DFT results

According to r2SCAN, the (010) face of Y3As2Se [Immm, #71] has an electron work function of 2.90 eV.
At the r2SCAN level, the (110) face of Heusler Au2MnAl shows an electron work function of 4.54 eV.
At the r2SCAN level, the (013) face of SrNi2P4 [Fddd, #70] (treated as non-magnetic) shows an electron work function of 4.08 eV.
According to r2SCAN, the (211) face of B2 ScPt [Pm-3m, #221] has an electron work function of 3.42 eV.